Calculated properties

Within r2SCAN, Cs2TlVSe4 [No. 121] (remark: doubtful) is found to have a reciprocal of the direction-averaged inverse hole effective mass of 1.321 m0.
Within HSE06, MgAg2SnSe4 [No. 5] is found to have a reciprocal of the direction-averaged inverse hole effective mass of 0.368 m0 and a median photon energy hν for optical transitions of 5.450 eV.
LiTlHgTe2 [No. 12] was studied in r2SCAN (remark: doubtful), where its reciprocal of the direction-averaged inverse hole effective mass equals 0.893 m0.
Within r2SCAN, Na2LaSbTe3S [No. 6] is found to have a reciprocal of the direction-averaged inverse hole effective mass of 0.495 m0, a G_Hill of 15.15 GPa, an isotropic Young's modulus in the Voigt–Reuss–Hill (VRH) scheme of 38.47 GPa, a ν_H of 0.270, a v_L (polycrystal) of 3.181 km s⁻¹ and a polycrystalline transverse sound velocity of 1.786 km s⁻¹.
Within HSE06, Sr2Cu2OSeF2 [No. 99] (remark: doubtful) is found to have a reciprocal of the direction-averaged inverse hole effective mass of 0.982 m0.
Within LDA, an isolated sheet of TaOI2 [No. 12] (layer number N = 1) (remark: doubtful) is found to have a reciprocal of the direction-averaged inverse hole effective mass of 1.418 m0.
Hg2AlGa3Se4 [Cm] was studied in AK13, where its reciprocal of the direction-averaged inverse hole effective mass equals 1.593 m0.
IrSiTe [No. 14] was studied in r2SCAN, where its reciprocal of the direction-averaged inverse hole effective mass equals 0.358 m0.
Within r2SCAN, Y2TaNbN4O2 [No. 6] is found to have a reciprocal of the direction-averaged inverse hole effective mass of 0.929 m0, a G_Hill of 71.98 GPa, an isotropic Young's modulus in the Voigt–Reuss–Hill (VRH) scheme of 190.6 GPa, a mixing energy relative to YNbN2O and YTaN2O in the Pmc21 structure of 0.448 meV atom⁻¹, a ν_H of 0.324 and a v_L (polycrystal) of 6.343 km s⁻¹.
Within LDA, CsCdBrCl2 [No. 123] is found to have a reciprocal of the direction-averaged inverse hole effective mass of 0.517 m0.
Within r2SCAN-L, Na5HCl4 [R-3m] is found to have a reciprocal of the direction-averaged inverse hole effective mass of 2.995 m0.
Within PBEsol, Ta2W2O11 [No. 166] (remark: doubtful) is found to have a reciprocal of the direction-averaged inverse hole effective mass of 2.564 m0.